Rh(111) with 4.0×10¹⁴ Br/cm² on its terrace, etch step *RhBr + *Br → RhBr2(g) (the Rh is an adatom, and takes Br from the terrace), 0.99 nm² cell | r2SCAN+rVV10 (remark: r2SCAN+rVV10's magnetism here may be an artefact) | Rh-Br separation at the saddle point (bond formed in the reaction) 3.30 Å | Rh–Br separation at the saddle point (shortest of 3 bonds broken in the reaction) 2.48 Å | Rh–Br separation at the saddle point (longest of 3 bonds broken in the reaction) 4.00 Å | lower bound on the imaginary frequency of the transition state 44 1/cm